crystal & case & functional & remark & ¹⁷O quadrupolar coupling constant C_Q [MHz] & electric field gradient asymmetry parameter \\
\hline
melt-quenched amorphous InGaZnO$_4$ (quench rate 270 K/ps) & O atom (neighbours Ga at 1.99 Å (which has 5 O), In at 2.06 Å (4 O), In at 2.07 Å (5 O); 3.16 Å from the defect) at an O vacancy (charge 0; the missing O was bonded to 2 In, 1 Ga and 1 Zn; nearest metals Zn at 1.8 Å, In at 1.9 Å, In at 2.7 Å, Ga at 3.3 Å and Ga at 3.5 Å) & r2SCAN meta-GGA & such values missed their lab check; a learned potential made the glass; includes a lasting rearrangement of the glass & 5.54 & 0.35 \\